TaO2Cl in Cmcm, no. 63 was studied in r2SCAN+rVV10 shifted to the HSE06 gap, where its static index of refraction (electronic only) equals 2.14, its electronic contribution to the dielectric constant equals 4.57, its refractive index n (λ = 589 nm) equals 2.20, its long-wavelength birefringence equals 0.189, its birefringence Δn at 589 nm equals 0.228 and its νd equals 23.
sodium gallium tin bromide (NaGaSn2Br6) in R3, no. 146 was studied in r2SCAN+rVV10 shifted to the HSE06 gap, where its static index of refraction (electronic only) equals 2.17, its electronic contribution to the dielectric constant equals 4.71, its refractive index n (λ = 589 nm) equals 2.32, its long-wavelength birefringence equals 0.042, its birefringence Δn at 589 nm equals 0.057 and its νd equals 9.4.
Ra2La4CuPtO10 in Cmmm was studied in r2SCAN shifted to the HSE06 gap, where its static index of refraction (electronic only) equals 2.11, its electronic contribution to the dielectric constant equals 4.47, its refractive index n (λ = 589 nm) equals 2.16, its long-wavelength birefringence equals 0.031, its birefringence Δn at 589 nm equals 0.039 and its νd equals 30.
C12H26S2 in P-1, no. 2 was studied in r2SCAN+rVV10 shifted to the HSE06 gap, where its static index of refraction (electronic only) equals 1.67, its electronic contribution to the dielectric constant equals 2.79, its refractive index n (λ = 589 nm) equals 1.69, its long-wavelength birefringence equals 0.052, its birefringence Δn at 589 nm equals 0.055 and its νd equals 53.
Within r2SCAN+rVV10 shifted to the HSE06 gap, ilmenite-type TiSnO3 in R-3, no. 148 is found to have a static index of refraction (electronic only) of 2.33, an electronic contribution to the dielectric constant of 5.44, a refractive index n (λ = 589 nm) of 2.52, a long-wavelength birefringence of 0.141, a birefringence Δn at 589 nm of 0.198 and a direct absorption onset at α = 1 μm⁻¹ of 2.37 eV.
C38H32F2N2Si2 in P-1 was studied in r2SCAN+rVV10 shifted to the HSE06 gap, where its static index of refraction (electronic only) equals 1.85, its electronic contribution to the dielectric constant equals 3.41, its refractive index n (λ = 589 nm) equals 1.94, its long-wavelength birefringence equals 0.317, its birefringence Δn at 589 nm equals 0.452 and its νd equals 9.2.
Within r2SCAN shifted to the HSE06 gap, calcium copper fluoride (CaCuF5) in C2/c, no. 15 is found to have a static index of refraction (electronic only) of 1.61, an electronic contribution to the dielectric constant of 2.60, a refractive index n (λ = 589 nm) of 1.66, a long-wavelength birefringence of 0.109, a birefringence Δn at 589 nm of 0.153 and a νd of 15.
lithium radium iridium oxide (LiRa3IrO6) in C2/c, no. 15 was studied in r2SCAN shifted to the HSE06 gap, where its static index of refraction (electronic only) equals 2.24, its electronic contribution to the dielectric constant equals 5.00, its refractive index n (λ = 589 nm) equals 2.53, its long-wavelength birefringence equals 0.146, its birefringence Δn at 589 nm equals 0.929 and its direct absorption onset at α = 1 μm⁻¹ equals 1.66 eV.
RbSiHSe3 in C2/m was studied in r2SCAN+rVV10 shifted to the HSE06 gap, where its static index of refraction (electronic only) equals 2.24, its electronic contribution to the dielectric constant equals 5.02, its refractive index n (λ = 589 nm) equals 2.36, its long-wavelength birefringence equals 0.251, its birefringence Δn at 589 nm equals 0.305 and its direct absorption onset at α = 1 μm⁻¹ equals 3.26 eV.
Within r2SCAN shifted to the HSE06 gap, Na2Zn(CO3)2 in R-3 is found to have a static index of refraction (electronic only) of 1.62, an electronic contribution to the dielectric constant of 2.64, a refractive index n (λ = 589 nm) of 1.64, a long-wavelength birefringence of 0.175, a birefringence Δn at 589 nm of 0.184 and a νd of 60.
Within r2SCAN+U+rVV10 shifted to the HSE06 gap, Tl2Ni(H2P2O7)2·2H2O in P-1, no. 2 is found to have a static index of refraction (electronic only) of 1.67, an electronic contribution to the dielectric constant of 2.80, a refractive index n (λ = 589 nm) of 1.69, a long-wavelength birefringence of 0.034, a birefringence Δn at 589 nm of 0.034 and a νd of 52.
calcium protactinium neptunium oxide (Ca2PaNpO8) in P2/m, no. 10 was studied in r2SCAN shifted to the HSE06 gap, where its static index of refraction (electronic only) equals 2.34, its electronic contribution to the dielectric constant equals 5.46, its refractive index n (λ = 589 nm) equals 2.52, its long-wavelength birefringence equals 0.329, its birefringence Δn at 589 nm equals 0.432 and its direct absorption onset at α = 1 μm⁻¹ equals 2.39 eV.